First-principles data

Formula & Symmetry & Case & Method & Remark & Result \\
\hline
Co3Al8 & C2/m & (100) surface, 8.0 Å film & DFT (PBE) & - & work function Φ 3.98 eV \\
monoclinic TiSiN2O & Cc & - & DFT (LDA) & doubtful & me* 3.61 m0 \\
ZnSe (zinc monoselenide) & - & (110) thin film, roughly 12 Å in thickness, outermost Se sites occupied by Te & PBE+D3(BJ) & - & E_vac − E_VBM 5.04 eV \\
orthorhombic ordered ThSi0.5Ge0.5 & Pmc21 & (010) slab, d_slab = 11.7 Å & DFT (r2SCAN) & - & surface energy γ 1.52 J m-2 \\